{"compound": "BaMn₄P₄Y", "space_group": "#123", "method": "r2SCAN", "remark": "doubtful", "formation energy from the elements [eV atom⁻¹]": -0.91}
{"compound": "Pd₂Sc₂Sn", "space_group": "#127", "method": "HSE06", "remark": "doubtful: it includes the strain energy of another functional's geometry", "formation energy from the elements [eV atom⁻¹]": -1.02}
{"compound": "HfO₃Zn", "space_group": "#38", "method": "PBEsol", "formation energy from the elements [eV atom⁻¹]": -2.41}
{"compound": "Zr3PbC", "space_group": "Cmcm", "method": "LDA", "remark": "doubtful: it includes the strain energy of another functional's geometry", "formation energy from the elements [eV atom⁻¹]": -0.63}
{"compound": "As₂CoZr₂", "space_group": "#194", "method": "PBEsol", "formation energy from the elements [eV atom⁻¹]": -1.02}
{"compound": "La₃MgN", "space_group": "#47", "method": "PBEsol", "formation energy from the elements [eV atom⁻¹]": -0.60}
{"compound": "PdCu2Sn4", "space_group": "C2/m", "method": "vdW-DF-cx", "remark": "doubtful: it includes the strain energy of another functional's geometry", "formation energy from the elements [eV atom⁻¹]": -0.15}
{"compound": "PtCuO2", "space_group": "P2/m", "method": "SevenNet-l3i5 (machine-learned potential)", "formation energy from the elements [eV atom⁻¹]": -0.41}